{"formula": "CdGa6As4Se4", "sg": "P-42m", "xc": "r²SCAN+rVV10", "heat of formation [eV atom⁻¹]": -0.56}